{"compound": "monoclinic Ga3AlHgSb4Te", "space_group": "Pm, No. 6", "method": "SevenNet-l3i5 (machine-learned potential)", "ΔH_mix relative to HgGa4Sb4Te (R3m) and HgAl4Sb4Te (R3m) [meV atom⁻¹]": -0.840}